Calculated properties

* the gas-phase reaction Si5H12 + NH3 → Si(SiH3)3(NH2) + SiH4: transition-state theory on r2SCAN-D4//PBE0-D3(BJ) (remark: not checked against measurements; the barrier from the reactants' complex may be much higher) log10(k_obs/s⁻¹) under pseudo-first-order conditions, 100 Pa co-reactant, 200 °C -14.1, log10(k_obs/s⁻¹) under pseudo-first-order conditions, 100 Pa co-reactant, 300 °C -10.9, log10(k_obs/s⁻¹) under pseudo-first-order conditions, 100 Pa co-reactant, 400 °C -8.7